With DD-r²SCAN, we obtain for the Y-La pair (Y_Hf–La_Hf) in HfO2 (Pca2_1, orthorhombic) (in its lowest form at each charge) (remark: the pair may not be bound; its two charges lie on unlike sites or axes; not checked against measurements) a (2-/0) defect level above the top of the valence band of 1.43 eV, a pressure coefficient of ε(0/-2) − EV of 8 meV/GPa and a pressure coefficient of the energy separation from the (0/-2) level up to the CBM of 3 meV/GPa.